Computed values

1. ZnGa₁₀O₁₆ in R3m: HSE06 hybrid DFT computed bandgap 3.99 eV
2. Ca₈Y₇Bi₈RhSe₃₂ in C2/m: HSEsol computed bandgap 1.27 eV
3. CeFeGe₃ in I4mm: r2SCAN meta-GGA total magnetic moment per atom 0.02 μ_B/atom
4. Ca₇NiMo₈O₃₂ in P1: r2SCAN meta-GGA Debye average elastic wave velocity (v_m) 3.20 km s⁻¹, highest acoustic velocity v_max over all propagation directions 6.09 km s⁻¹, speed of the slowest acoustic mode in its slowest direction 2.42 km s⁻¹, polycrystalline acoustic impedance 23.4 MRayl, Cahill's glass limit of the phonon thermal conductivity at 300 K 1.00 W/mK
5. Sc₃AlO₆ in R3̄: r2SCAN meta-GGA mean atomic volume 11.0 A^3/atom
6. denningite-type MnTe₂O₅: r2SCAN+U ρ 5.14 g/cm3, E_compound − E_competing phases 3 meV/atom
7. Mn2Ir in Cmcm: r2SCAN meta-GGA ΔE_f -0.41 eV atom⁻¹
8. Co4Pd5 in I4/mmm: r2SCAN meta-GGA computed bandgap 0.00 eV